Calculated properties

Q: What does LAK on r2SCAN geometries give for an O atom (bonded to 4 In; 2.65 Å from the defect) at interstitial H (charge +1; as a hydroxyl; nearest metals In at 2.4 Å, In at 2.6 Å, In at 2.7 Å, In at 2.9 Å and In at 3.0 Å) in amorphous In2O3 (remark: such values missed their lab check; a learned potential made the glass)?
A: The ¹⁷O C_Q is -1.98 MHz.

Q: What does HSE06 on r2SCAN geometries give for an O atom (bonded to 4 In at 2.17 to 2.23 Å) in non-crystalline In-Zn oxide of metal composition In:Zn = 5:1 (defect-free, quenched sample 3) (remark: such values missed their lab check; a learned potential made the glass)?
A: The ¹⁷O C_Q is 1.50 MHz.

Q: What does HSE06 on r2SCAN geometries give for an O atom (bonded to 1 In and 2 Ga; 2.58 Å from the defect) at interstitial H (charge -1; as H on metal; nearest metals In at 1.8 Å, In at 2.0 Å, Ga at 2.7 Å, Ga at 2.9 Å and Ga at 3.0 Å) in non-crystalline In-Ga oxide of metal composition In:Ga = 1:2 (remark: such values missed their lab check; a learned potential made the glass; usually not the lowest form at this charge)?
A: The ¹⁷O C_Q is -5.12 MHz.

Task: estimate the HSE06 on r2SCAN geometries result for an O atom (bonded to 3 Ga; 3.61 Å from the defect) at an O vacancy holding one H (charge +1; as H on metal; the missing O was bonded to 1 In and 2 Ga; nearest metals Ga at 2.0 Å, In at 2.1 Å, Ga at 3.0 Å, Ga at 3.1 Å and Ga at 3.6 Å) in non-crystalline In-Ga oxide of metal composition In:Ga = 1:5 (remark: such values missed their lab check; a learned potential made the glass).
Answer: ¹⁷O C_Q 5.67 MHz